DFT results

Q: What does DD-PBE0 on HSE06 geometries give for Cu on Zn's site next to Li on Zn's site in wurtzite ZnO [P63mc] (charge 0, spin 1, about Cs symmetry, nucleus: Zn with 4 O at 1.96 to 1.97 Å, 3.21 Å from the atom with the most spin, mean of 2 alike)?
A: The ⁶⁷Zn electric quadrupole coupling e²qQ/h is 4.81 MHz and the site spin magnetisation (Voronoi-cell integration) is 0.004 electrons.

Q: What does DD-PBE0 on HSE06 geometries give for Ge on Al's site next to Zn on Al's site in wurtzite AlN [P63mc] (charge -1, spin 1/2, about C1 symmetry, nucleus: Zn with 4 N at 2.01 to 2.06 Å, part of the defect, 3.24 Å from the atom with the most spin) (remark: this charge is never the stable one)?
A: The ⁶⁷Zn electric quadrupole coupling e²qQ/h is 4.51 MHz and the site spin magnetisation (Voronoi-cell integration) is 0.000 electrons.